Formula  System  Functional  Remark  E_seg at the most favorable segregation site, relative to a substitutional site in bulk Mo (negative if bound) [eV]
Sb at the Σ19 (116)[1-10] STGB in bcc Mo  0.61 nm² per solute atom  GGA-PBEsol  the same calculation in r2SCAN missed its lab check  -1.19